First-principles data

DFT (r2SCAN) gives Ga₂PdCa₈ (space group C2/m) a Pd 4d PDOS per atom integrated over occupied states of 9.7, a centre of gravity of the occupied Pd 4d states with respect to the Fermi energy of -2.77 eV, a Ga 4s PDOS per atom integrated over occupied states of 1.7, a centre of gravity of the occupied Ga 4s states with respect to the Fermi energy of -5.69 eV, a Ga 4p PDOS per atom integrated over occupied states of 3.8 and a centre of gravity of the occupied Ga 4p states with respect to the Fermi energy of -1.07 eV.
r2SCAN+rVV10 gives V3O2Te4 (space group C2/m) a V 3d PDOS per atom integrated over occupied states of 3.5, a centre of gravity of the occupied V 3d states with respect to the Fermi energy of -2.16 eV, an O 2p PDOS per atom integrated over occupied states of 4.8, a centre of gravity of the occupied O 2p states with respect to the Fermi energy of -5.50 eV, a Te 5s PDOS per atom integrated over occupied states of 1.9 and a centre of gravity of the occupied Te 5s states with respect to the Fermi energy of -11.09 eV.
DFT (r2SCAN) gives strontium acetylide-I a C 2p PDOS per atom integrated over occupied states of 3.3 and a centroid of the occupied C 2p PDOS (E_VBM = 0) of -1.80 eV.
DFT (r2SCAN) gives Ga₂In₃Co₂Hf₄ (space group P2/m) a Hf 5d PDOS per atom integrated over occupied states of 3.1, a centre of gravity of the occupied Hf 5d states with respect to the Fermi energy of -2.44 eV, a Co 3d PDOS per atom integrated over occupied states of 7.8, a centre of gravity of the occupied Co 3d states with respect to the Fermi energy of -2.26 eV, an In 5s PDOS per atom integrated over occupied states of 1.0 and a centre of gravity of the occupied In 5s states with respect to the Fermi energy of -6.04 eV.
DFT (r2SCAN) gives Hf6RhSb2 (space group P-62m) a Hf 5d PDOS per atom integrated over occupied states of 3.1, a centre of gravity of the occupied Hf 5d states with respect to the Fermi energy of -2.03 eV, a Rh 4d PDOS per atom integrated over occupied states of 8.2, a centre of gravity of the occupied Rh 4d states with respect to the Fermi energy of -3.46 eV, a Sb 5s PDOS per atom integrated over occupied states of 1.4 and a centre of gravity of the occupied Sb 5s states with respect to the Fermi energy of -10.58 eV.
DFT (r2SCAN) gives RhSrGe₂Si (space group I4mm) a Si 3p PDOS per atom integrated over occupied states of 2.8 and a centre of gravity of the occupied Si 3p states with respect to the Fermi energy of -3.20 eV.
DFT (r2SCAN) predicts that Ir₂Sc₂La (space group I4/mmm) has an Ir 5d PDOS per atom integrated over occupied states of 8.1 and a centre of gravity of the occupied Ir 5d states with respect to the Fermi energy of -2.69 eV.
DFT (r2SCAN) predicts that Ga₄Ru₄La₃ (space group I4̄3m) has a La 5d PDOS per atom integrated over occupied states of 2.1, a centre of gravity of the occupied La 5d states with respect to the Fermi energy of -2.21 eV, a La 4f PDOS per atom integrated over occupied states of 0.2, a centre of gravity of the occupied La 4f states with respect to the Fermi energy of -1.40 eV, a Ru 4d PDOS per atom integrated over occupied states of 7.4 and a centre of gravity of the occupied Ru 4d states with respect to the Fermi energy of -2.10 eV.
DFT (r2SCAN) predicts that La2ScPd2 (space group P4/mbm) has a La 5d PDOS per atom integrated over occupied states of 2.3, a centre of gravity of the occupied La 5d states with respect to the Fermi energy of -1.98 eV, a La 4f PDOS per atom integrated over occupied states of 0.2, a centre of gravity of the occupied La 4f states with respect to the Fermi energy of -1.97 eV, a Sc 3d PDOS per atom integrated over occupied states of 1.6 and a centre of gravity of the occupied Sc 3d states with respect to the Fermi energy of -1.17 eV.
DFT (r2SCAN) gives Tm2Co3Si5 (space group C2/c) a Tm 5d PDOS per atom integrated over occupied states of 2.5, a centre of gravity of the occupied Tm 5d states with respect to the Fermi energy of -3.37 eV, a Co 3d PDOS per atom integrated over occupied states of 8.0, a centre of gravity of the occupied Co 3d states with respect to the Fermi energy of -2.14 eV, a Si 3p PDOS per atom integrated over occupied states of 2.8 and a centre of gravity of the occupied Si 3p states with respect to the Fermi energy of -4.17 eV.
DFT (r2SCAN) predicts that Ni₂TcU (space group P4/mmm) has a Ni 3d PDOS per atom integrated over occupied states of 8.7 and a centre of gravity of the occupied Ni 3d states with respect to the Fermi energy of -2.08 eV.
DFT (r2SCAN) gives Pr₃WO₉B (space group P6₃) an O 2p PDOS per atom integrated over occupied states of 4.9 and a centroid of the occupied O 2p PDOS (E_VBM = 0) of -1.97 eV.
DFT (r2SCAN) predicts that NbAlBa₄O₈ (space group P2₁/c) has an O 2p PDOS per atom integrated over occupied states of 5.2 and a centroid of the occupied O 2p PDOS (E_VBM = 0) of -1.58 eV.
DFT (r2SCAN) predicts that Ag3Zn8Ga2 (space group R-3m) has an Ag 4d PDOS per atom integrated over occupied states of 9.8, a centre of gravity of the occupied Ag 4d states with respect to the Fermi energy of -5.25 eV, a Zn 3d PDOS per atom integrated over occupied states of 10, a centre of gravity of the occupied Zn 3d states with respect to the Fermi energy of -8.02 eV, a Ga 4s PDOS per atom integrated over occupied states of 1.6 and a centre of gravity of the occupied Ga 4s states with respect to the Fermi energy of -6.14 eV.
r2SCAN+rVV10 predicts that GaRb₅Cl₆ (space group C2/m) has a Rb 4p PDOS per atom integrated over occupied states of 6.0, a centroid of the occupied Rb 4p PDOS (E_VBM = 0) of -9.28 eV, a Ga 4s PDOS per atom integrated over occupied states of 1.9, a centroid of the occupied Ga 4s PDOS (E_VBM = 0) of -2.43 eV, a Ga 4p PDOS per atom integrated over occupied states of 0.8 and a Cl 3p PDOS per atom integrated over occupied states of 5.7.
DFT (r2SCAN) gives Sn₂AlNi₉ (space group P4/mmm) a Sn 5p PDOS per atom integrated over occupied states of 2.9 and a centre of gravity of the occupied Sn 5p states with respect to the Fermi energy of -4.57 eV.